Calculated properties

When the (11-20) facet of MgZr2N (R3m) (4.9 Å slab) is calculated with HSE06 hybrid DFT, the density of states within about 0.2 eV of the Fermi energy is 0.760 states/eV per atom.
When the (10-11) facet of Sc4Pt2Ag (R-3m) (11.8 Å slab) is calculated with BEEF-vdW, the vacuum work function is 3.34 eV.
When Au substituting for Mg (site 4 of 5) in Mg12In3Ga (P4/mmm) (1 in 48) is calculated with MS-B86bl (remark: doubtful: it includes the strain energy of another functional's geometry), the ΔE_sub is -0.91 eV.
We ran r2SCAN meta-GGA on a Cl-on-Se substitution (site 1 of 2) in MgAg2SiSSe3 (Cm) (substitution level 1/12) and found that its ΔE_sub is 0.28 eV.
We ran r2SCAN meta-GGA on the (010) facet of MoAs2 (C2/m) (9.8 Å slab) and found that its γ_surf is 1.47 J m⁻².
We ran HISS on the (100) facet of RbAu2PSe4 (I222) (12.8 Å slab) (remark: doubtful: it includes the strain energy of another functional's geometry) and found that its γ_surf is 0.22 J m⁻².
We ran rVV10 on a sheet of CoTeBr (Pmmn) (N = 2 layers) and found that its cleavage energy Ecl is 0.41 J m⁻².
When Nb3MoCo8 (Cm) is calculated with DFT (PBEsol), the density of states within about 0.4 eV of the Fermi energy is 1.507 states/eV per atom.
We ran SG4 on the (001) facet of ScRhAs (Pnma) (7.5 Å slab) (remark: doubtful: it includes the strain energy of another functional's geometry) and found that its γ_surf is 1.92 J m⁻².
We ran HSE06 hybrid DFT on SrNi2Ga2 (Fddd) and found that its calculated Eg is 0.00 eV.
We ran r2SCAN+SOC on Nb3Ru4Ga (R-3m) and found that its density of states within about 0.4 eV of the Fermi energy is 0.835 states/eV per atom.
When the (100) facet of BeCd3Te4 (I-42m) (12.5 Å slab) is calculated with r2SCAN meta-GGA, the E_vac − E_VBM is 5.66 eV.
We ran PET-MAD-S 1.6 (machine-learned potential) on Mo2WZrS6Te2 (Cm) (remark: doubtful: it includes the strain energy of another functional's geometry) and found that its ΔEf is -0.91 eV atom⁻¹.
When a neutral Pd vacancy (site 2 of 5) in Pd14AuBi (P4/mmm) (32-atom cell) is calculated with TASK, the density of states within about 0.4 eV of the Fermi energy is 1.195 states/eV per atom.
We ran HSE12s+SOC on the (010) surface of In2SnTeO8 (Cmmm) (3.5 Å film) and found that its calculated Eg is 2.71 eV.
When a Ni-on-Rh substitution in A15 Cr3Rh (Pm-3n) (substitution level 1/8) is calculated with r2SCAN-L, the density of states within about 0.4 eV of the Fermi energy is 1.430 states/eV per atom.
When the (11-20) surface of FeCo5Pd2 (P3m1) (3.8 Å film) is calculated with r2SCAN meta-GGA, the magnetic moment is 1.72 μ_B/atom.
We ran r2SCAN+rVV10 on an Ag-on-Ni substitution (4-fold site) in Ca2Ni3GaSi4 (C222) (substitution level 1/9) and found that its density of states within about 0.4 eV of the Fermi energy is 0.342 states/eV per atom.
We ran WC on an Au-on-Ag substitution in Mg2La3Ag (P4/mmm) (substitution level 1/4) and found that its density of states within about 0.4 eV of the Fermi energy is 1.038 states/eV per atom.
When Ge substituting for B in GaBNP (Pmc21) (1 in 8) is calculated with r2SCAN meta-GGA, the unit-cell parameter a is 3.280 Å, the lattice parameter b is 5.819 Å, the c is 5.148 Å, the average distance from the dopant site to its 2 nearest neighbors is 1.901 Å and the volume change per atom is 4.033 %.
We ran PET-OMat-S (machine-learned potential) on Mg2SeS (P-4m2) and found that its incompressibility is 49 GPa.
We ran BEEF-vdW on a sheet of YBiO2I2 (P4mm) (1 ML) and found that its ΔEf is -1.96 eV atom⁻¹.
When ScCr2AlS6 (R3) is calculated with rSCAN, the highest spin moment of any atom is 3.032 μB.
When a sheet of ZrMoSe4 is calculated with MS-B86bl, the EA is 5.42 eV.
We ran r2SCAN meta-GGA on the (11-20) facet of LaScNi2Si2 (P-3m1) (8.2 Å slab) and found that its vacuum work function is 3.79 eV.
We ran DFT-LDA on Mg2Cd4ZnSe7 (R3m) and found that its calculated largest spacing between adjacent energy levels near the Fermi level is 0.694 eV and its calculated E_gap (HOMO-LUMO) is 0.694 eV.
We ran r2SCAN meta-GGA on the (001) facet of Ag3Cu (P4/nmm) (15.3 Å slab) and found that its vacuum work function is 4.13 eV.
When the (100) facet of CdZn4S4Se (I-4m2) (3.9 Å slab) is calculated with HSE06 hybrid DFT, the EA is 3.11 eV.
When a Si-on-Ge substitution in Hf3GeO8 (I-42m) (substitution level 1/4) is calculated with r2SCAN meta-GGA, the ΔE_sub is -3.14 eV.
We ran TM on the (110) surface of Tl4ZrTe4 (C2/m) (16.2 Å film) (remark: doubtful: it includes the strain energy of another functional's geometry) and found that its γ_surf is 0.36 J m⁻².
We ran WC on the (100) surface of Ca2Ir2In (P4/mbm) (13.7 Å film) and found that its calculated Eg is 0.00 eV.
We ran rev-vdW-DF2 on Hf4TaSe5Te5 (P3m1) (remark: doubtful: the cell's symmetry or starting geometry may have kept it from a lower structure) and found that its density of states within about 0.4 eV of the Fermi energy is 0.313 states/eV per atom.